DFT results

## SiH4 adsorbed on Mo(110), with half a layer of O in threefold hollows (2×1), coverage 0.89 per nm², intact
RPA@PBEsol//r2SCAN+rVV10 results
remark: not checked against measurements; at best metastable, as a reacted form is lower in r2SCAN+rVV10
adsorption energy, defined as E(adsorbate/surface) − E(surface) − E(free adsorbate): -0.28 eV

## SiMe3F adsorbed on bare Co(0001), molecular adsorbate, areal density 1.19 nm⁻²
vdW-DF2 results
remark: the same calculation in r2SCAN+rVV10 missed its lab check; at best metastable, as a reacted form is lower in r2SCAN+rVV10
adsorption energy, defined as E(adsorbate/surface) − E(surface) − E(free adsorbate): -0.36 eV